DFT results

| Formula | Symmetry | Case | Functional | Remark | Result |
|---|---|---|---|---|---|
| polar o-Hf0.5Zr0.5O2 with 18.8% of the cations replaced by La and 4.69% of the O sites left vacant as compensation | - | stress-free, one quasi-random Hf13Zr13La6O61 cell | r2SCAN+rVV10 | the polar phase is strongly distorted | mean Born effective charge of La 4.24 e; mean Born effective charge of Hf 5.19 e; mean Born effective charge of Zr 5.24 e; mean Born effective charge of O -2.64 e |
| gas-phase reaction AlMe2(nBu) → AlHMe2 + C4H8 | - | C4H8: 1-butene | ωB97M-V//PBE0-D3(BJ) | this method missed its lab check | activation enthalpy at 298 K (one step) 120.1 kJ/mol; Gibbs energy of activation at 298 K and 1 bar (one step) 122 kJ/mol; Gibbs energy of activation at 500 K and 1 bar (one step) 123 kJ/mol; Gibbs energy of activation at 700 K and 1 bar (one step) 123 kJ/mol |
| a single F adatom on Cu(110) | - | - | RPBE | not checked against measurements | adsorption energy from the free atom (negative if bound) -3.933 eV |
| hydroxylated monoclinic HfO2(001) surface (7.6 bridging OH/nm²) | - | C atom (in C2H3O2; bonded to 2 O and C) of reacted acetic acid (split into C2H3O2 (on Hf) and H (on O)), coverage 0.95 per nm² | r2SCAN ΔSCF on r2SCAN+rVV10 geometries | not checked against measurements; other products may be lower; less sure, as electrons probably drifted into a level that the hole pulls down | core-level C 1s binding-energy shift (relative to C bonded to 2 O and C in gaseous AcOH) -1.65 eV; final-state (screening) part of the C 1s shift (relative to C bonded to 2 O and C in gaseous AcOH) -1.73 eV |
| O2 molecule at an interstitial site in amorphous InGaZnO with an In:Ga:Zn ratio of 1:1:2 | - | at a site beside a void where it rests at charge 0 as a triplet O2 molecule, with O bonded to no metal, and O bonded to no metal | DD-PBE0 | a learned potential made the glass; not checked against measurements, and a related check on crystals missed; one site in one model | transition level below conduction band (0/-2) 1.00 eV; transition level below conduction band (0/-1) 1.42 eV; transition level below conduction band (-1/-2) 0.57 eV |
| HF adsorbed on fluorinated bixbyite Y2O3(111) with 3.1 bridging F per nm² | - | coverage 0.52 per nm², intact | RPBE-D3//r2SCAN+rVV10 | not checked against measurements; at best metastable, as a reacted form is lower in r2SCAN+rVV10 | adsorption energy (negative if bound) -0.93 eV |
| bare amorphous InGaZnO4 substrate | - | surface Zn atom (bonded to 3 O, and to Cl of the adsorbate; 1.5 Å below the adsorbate-free surface's top heavy atom; one of 2 alike) beside reacted HCl (split into Cl (on Zn) and H (on O)), coverage 0.86 per nm² | HSE06 ΔSCF on r2SCAN+rVV10 geometries | its lab check passed, but had no case like this; one small patch, and a learned potential made the glass; its calibration, in a metal, may not carry over; other products may be lower | core-level Zn 2p3/2 binding energy (from the vacuum level of the adsorbate-free surface, calibrated to one measured line) 1027.63 eV |
| gas-phase dissociative electron attachment e⁻ + SnMe3(NH2) → SnMe2(NH2)⁻ + CH3 | - | - | r2SCAN-D4//ωB97X-D3(BJ) | not checked against measurements | thermochemical threshold energy at 0 K 1.00 eV |
| supported W4 cluster on SiO2(101) in the α-cristobalite phase (NH2 density 4.9 nm⁻²) | - | lowest form found, unreacted with the surface | rev-vdW-DF2 | the same calculation in r2SCAN+rVV10 missed its lab check; may include a change of the surface itself; rests on an intact structure that is metastable against reacting with the surface; the surface is metastable, as it has a lower form; the flat form isn't level | binding energy per atom against isolated adatoms (positive if bound) 3.61 eV; energy to detach one atom as an isolated adatom 5.03 eV; energy per atom relative to the bulk metal 3.89 eV; binding energy per atom against free atoms (positive if bound) 4.84 eV; energy to split into adsorbed clusters of 2 and 2 atoms 5.20 eV |
| α-Al2O3(0001) (hydroxylated, terminal OH: 5.1 nm⁻², bridging OH: 5.1 nm⁻²) | - | band of the antisymmetric Al-O stretch of OH bonded to three Al (mixed with the skeletal bend at OH bonded to three Al; bend of OH bonded to Al; 7 modes per cell), 1.4 nm² cell | r2SCAN+rVV10 | not checked against measurements | infrared intensity (per cell, field normal to the surface) 0.0 km/mol |
| the gas-phase dissociative electron attachment e⁻ + LaCl3 → LaCl2⁻ + Cl | - | - | r2SCAN-D4//ωB97X-D3(BJ) | not checked against measurements | thermochemical threshold energy at 0 K 4.07 eV |
| bixbyite In2O3 | Ia-3 | Ru on In's site, charge +2, spin 3/2, on the In site with 6 O at a mean 2.18 Å, about S6 symmetry, nucleus: Ru with 6 O at 1.96 to 1.97 Å, part of the defect and with the most spin | r2SCAN on HSE06 geometries | - | net spin on the atom (in its Voronoi cell) 2.069 electrons |
| bare TiN(100) | - | reaction Ru(chd)(CO)3 → Ru(chd)(CO)2* + CO* (Ru(chd)(CO)3 = tricarbonyl(1,3-cyclohexadiene)ruthenium) at a full inhibitor layer of butanethiol (bound by BuSH → C4H9S* + ½ H2; 5.6 per nm²), 1.78 nm² cell | optB88-vdW//r2SCAN+rVV10 | not checked against measurements; from a constrained structure, not a true saddle; the reference layer relaxed to a lower form | transition-state energy (relative to the separated reactants) 6.35 eV; shift of the transition-state energy by the inhibitor (inhibited less uninhibited surface, each at its best site) 7.09 eV |
| bare W(110) | - | reaction [C4H10O3P]H* + HfCp2Me2 → [C4H10O3P]Hf(C5H5)2Me* + CH4 (HfCp2Me2 = bis(cyclopentadienyl)dimethylhafnium) at a full inhibitor layer of butylphosphonic acid (bound by BuPO3H2 → PC4H10O3* + ½ H2; 5.4 per nm²), 1.48 nm² cell | optB88-vdW//r2SCAN+rVV10 | not checked against measurements; from a constrained structure, not a true saddle | transition-state energy (relative to the separated reactants) 4.35 eV; activation barrier (from the adsorbed state) 5.12 eV |
| the reaction CH3CH(CH3)NCHCNCH(CH3)CH3* → CH3CH(CH3)NCHC* + CH3CH(CH3)N* on Si-terminated CoSi2(111) | - | - | harmonic transition-state theory on RPBE//rev-vdW-DF2 | - | log10 of the forward rate constant in s⁻¹ (200 °C) 0.7; log10 of the forward rate constant in s⁻¹ (300 °C) 2.9; log10 of the forward rate constant in s⁻¹ (400 °C) 4.4; log10 of the backward rate constant in s⁻¹ (300 °C, per site at unit coverages) 5.6 |
| transition state of the gas-phase reaction Si(OCH3)3(CH2CH2CH3) + cyclo[NHSiH2NHSiH2] → Si(OCH3)2(CH2CH2CH3)(cyclo[NSiH2NHSiH2]) + CH3OH | - | singlet path; second reactant: a molecular model of a silazane ring of two Si; surface modeled: silicon nitride | ωB97X-D3(BJ) | - | magnitude of the imaginary frequency 1154 cm-1; total Hirshfeld charge on the first reactant's atoms -0.10 e |
| bare RuAl(110) | - | O atom (bonded to C) of intact adsorbed Co(CO)3(NO), coverage 1.00 per nm² | r2SCAN on r2SCAN+rVV10 geometries | at best metastable, as a reacted form is lower | Bader charge of O (ground state) -1.13 e |
| Sc-doped wurtzite AlN with Sc on 20.8% of cation sites | - | stress-free, one quasi-random Al38Sc10N48 cell | r2SCAN+rVV10 | - | density 3.351 g/cm³; effective polar phonon frequency (perpendicular to c) 635 cm-1; effective polar phonon frequency (along c) 537 cm-1 |
| gaseous Si3Cl8 | - | name: octachlorotrisilane | ωB97M-V//ωB97X-D3(BJ) | - | Si 3p share of the extra electron's orbital in the relaxed anion 37 %; Si 3s share of the extra electron's orbital in the relaxed anion 31 %; Cl 3p share of the extra electron's orbital in the relaxed anion 19 %; share of the extra electron's orbital in the relaxed anion that lies outside the free atoms' occupied shells 10 %; root-mean-square radius of the extra electron's orbital in the relaxed anion 2.5 Å |
| CaZrO3 crystallized in a perovskite lattice | - | (001) film at -1% biaxial strain, space group P21/m | r2SCAN+rVV10 | not checked against measurements | share of O in the valence band edge 0.96; share of Zr in the conduction band edge 0.86; share of O in the conduction band edge 0.08; share of Ca in the conduction band edge 0.06 |
| a 5-layer stack of BN in Ab Ca Bc Cb Bc stacking | - | sites lettered from the bottom, anions in capitals | rev-vdW-DF2 | not checked against measurements | calculated band gap 4.16 eV |
| NH2/NH-terminated β-Si3N4(0001) with 6.0 NH2 nm⁻² and 6.0 NH nm⁻² | - | N atom (in ClH4HfN2; bonded to 2 H and Hf; one of 2 alike) of the adsorbed product of the step N-HfCl2(NH2)* + NH3 → N-HfCl(NH2)2* + HCl (earlier: HfCl4 binds at N-H and loses Cl as HCl, then NH3 replaces the grafted group's Cl with NH2, releasing HCl), coverage 0.67 per nm² | r2SCAN on r2SCAN+rVV10 geometries | the product may have lower forms | Bader charge of N (ground state) -1.39 e; Bader charge of N (with the core hole, counting its charge) -1.28 e; adsorbate's gain of Bader electrons with the core hole (which overstates the charge transfer) 0.21; range of the initial-state N 1s shifts over the like atoms (highest less lowest) 0.25 eV |
| isolated Mo atom on defective free-standing ML 1T-ZrS2 (one V_S, upper S sublayer) | - | - | rev-vdW-DF2 on r2SCAN+rVV10 geometries | not checked against measurements; the top is a crossing of two electronic states; assumes that the spin changes freely | barrier to pass through the sheet from where it lands (from above) 1.60 eV; barrier to pass through the sheet from where it lands (from below) 2.27 eV |
| first intermediate in the aqueous cleavage of the Si-H bond of Si(GeH3)F2-H (a cluster model of SiGe) by F⁻ | - | 3 further explicit waters, etchant at 1 mol/L, associative path; at this point: adduct | B3LYP-D4/C-PCM | - | Si-H distance (bond to the leaving group) 1.482 Å |
| the reaction SiH3OH* → SiH2OH* + H* on Ru/Si-terminated CsCl-type RuSi(110) | - | - | RPBE//rev-vdW-DF2 | it probably has a faster way to split | activation barrier from the adsorbed reactant 0.40 eV; energy of the transition state relative to the gas-phase reactant -0.66 eV |
| amorphous InGaZnO_x (In/Ga/Zn molar ratio 4/2/3) | - | Zn atom (bonded to 4 O; 3.96 Å from the defect) at an O vacancy holding one H (charge +1; as H on metal; the missing O was bonded to 2 In and 2 Ga; nearest metals Ga at 1.8 Å, Ga at 2.1 Å, In at 2.5 Å, In at 2.5 Å and Zn at 3.2 Å) | r2SCAN | such values missed their lab check; a learned potential made the glass | quadrupole coupling C_Q of ⁶⁷Zn 21.0 MHz; field-gradient asymmetry η 0.55 |
| otherwise H-terminated Si(001)-(2×1) with rebonded SB steps | - | reaction SiH3CH3(g) → SiH2CH3* + H* (dissociative adsorption) at two neighbouring rebonded atoms at a step's foot (bare Si and bare Si), 4.73 nm² cell | r2SCAN+rVV10 | this method missed its lab check on barriers; the saddle may be that of another motion | activation barrier (from the adsorbed state) 0.08 eV; transition-state energy (relative to the separated reactants) -0.23 eV; reverse barrier 2.31 eV; overall barrier (largest rise from any state to a later one) 0.08 eV |
| monoclinic (P21/c) HfO2 with Al on 6.25% and Ce on 3.12% of cation sites and compensating vacancies on 1.56% of O sites | - | stress-free, one quasi-random Hf29Al2CeO63 cell | LDA | not checked against measurements | energy relative to the polar Pca21 phase -37.9 meV per formula unit |
| AlN in the flat-layer P6_3/mmc-type hexagonal structure (planarity imposed), 8.33% of cation sites occupied by Dy | - | stress-free, one quasi-random Al44Dy4N48 cell | r2SCAN+rVV10 | - | volume per cation site 20.63 Å³; c/a ratio 1.269 |
| second transition state in the aqueous cleavage of the Si-C bond of Si(OH)3-CH2OH (a cluster model of a low-k film, as made or after a plasma) by water | - | 3 further explicit waters, in pure water, associative path; at this point: Si-C breaks and H transfer | ωB97M-V/SMD//B3LYP-D4 | - | Si-C Wiberg bond order (bond to the leaving group) 0.19; intrinsic atomic orbital charge on the central Si 1.89 e; intrinsic atomic orbital charge on the leaving C -0.63 e |
| third intermediate in the aqueous cleavage of the Si-N bond of SiF3-NHSi(OH)3 (a cluster model of silicon nitride) by HF | - | 3 further explicit waters, etchant at 1 mol/L, associative path; at this point: adduct | B3LYP-D4/C-PCM | - | Si-N distance (bond to the leaving group) 1.984 Å; Si-O distance (new bond) 1.866 Å; angle between the new bond and the bond to the leaving group 88 degrees |
| amorphous Ga2O3 (a-Ga2O3) | - | O atom (bonded to 3 Ga at 1.85 to 2.00 Å), defect-free, quenched sample 2 | r2SCAN | such values missed their lab check; a learned potential made the glass | quadrupole coupling C_Q of ¹⁷O 4.77 MHz; field-gradient asymmetry η 0.26 |